Calculated properties

In2MnTi2S6 (C2/m)
functional: mBEEF
electronic density of states near the Fermi level (within about 0.4 eV): 0.322 states/eV per atom
spin polarization near E_F: 18.84 %
largest local magnetic moment (spin contribution): 4.327 Bohr magnetons

Cr4 Mo1 (I4/m), neutral Mo-site vacancy, simulation box of 25 atoms
functional: r2SCAN
remark: doubtful: the average over energy may be far from the value at the Fermi level itself, and can even change the other way
electronic density of states near the Fermi level (within about 0.4 eV): 0.746 states/eV per atom